DFT results

Task: estimate the DFT (PBEsol) result for La2ScInO6 (P21/c) (+2.4% biaxial strain in the (001) plane, other dimensions held).
Answer: calculated band gap 3.88 eV

Task: estimate the DFT (PBEsol) result for lanthanum bismuth aluminum oxide (LaBi2AlO6) (Pmn2_1).
Answer: calculated band gap 2.05 eV

Q: What does HSE06@PBE give for magnesium hafnium oxide (MgHf2O5) (Cmcm) (7.5 GPa)?
A: The calculated band gap is 6.69 eV.

Q: What does hybrid DFT (HSE06) give for ordered AlAs0.5P0.5 (R3m)?
A: The calculated band gap is 2.07 eV.

Task: estimate the DFT (PBE) result for YNbN2S (P-6m2) (+1% uniaxial strain along [0001]) (remark: doubtful: the gap is so narrow that the bands may be crossed or inverted).
Answer: calculated band gap 0.14 eV

Experiment gives Ba0.5Sr0.5TiO3 (alloy, Pm-3m) an optical gap of 3.96 eV (film).
Task: estimate the DFT (PBEsol) result for BaSrTi2O6 (I4mm) (+3% uniaxial strain along [100]).
Answer: calculated band gap 1.74 eV

Task: estimate the HSEsol result for vacancy-ordered double perovskite Cs2SnBr6 (Fm-3m).
Answer: calculated band gap 2.44 eV

Task: estimate the PBEsol0 result for Ge5C3 (P-43m).
Answer: calculated band gap 0.00 eV